HSE06 gives Cs₃RbAu₂As₂ (space group Pm) a calculated min. direct gap of 1.47 eV, a calculated band gap including spin-orbit coupling of 1.30 eV and a calculated E_g^dir (with SOC) of 1.41 eV. HSE06 gives Ca₆Co₃FeO₁₂ (space group C2) a calculated min. direct gap of 2.63 eV. HSE06 predicts that BaSbS2F (space group P-1) has a calculated min. direct gap of 2.58 eV, a calculated band gap including spin-orbit coupling of 2.45 eV and a calculated E_g^dir (with SOC) of 2.55 eV. HSE06 predicts that CsKPtF₆ (space group P3̄1c) has a calculated min. direct gap of 5.15 eV, a calculated band gap including spin-orbit coupling of 4.83 eV and a calculated E_g^dir (with SOC) of 4.83 eV. HSE06 predicts that CsLi₂ICl₂ (space group P2₁/m) has a calculated min. direct gap of 5.98 eV, a calculated band gap including spin-orbit coupling of 5.76 eV and a calculated E_g^dir (with SOC) of 5.76 eV. HSE06 predicts that NdY₃S₆ (space group P2₁/m) (remark: 4f levels left out) has a calculated min. direct gap of 1.86 eV. HSE06 predicts that Tl2ThBr4Cl2 (space group C2/m) has a calculated min. direct gap of 4.45 eV, a calculated band gap including spin-orbit coupling of 4.07 eV and a calculated E_g^dir (with SOC) of 4.14 eV. HSE06 gives C₂₀H₂₈S₄ (space group P1̄) a calculated min. direct gap of 2.23 eV and a calculated band gap including spin-orbit coupling of 2.23 eV.